Calculated properties

crystal; space group; functional; electron band mass [m_0]
NpPuO5; C2/c; r2SCAN; 6.70
CdF₄Li; P-1; r2SCAN; 9.20
OSeTe; P2₁/m; r²SCAN+rVV10; 0.26
F₆HgMn; R-3; r²SCAN+U; 2.00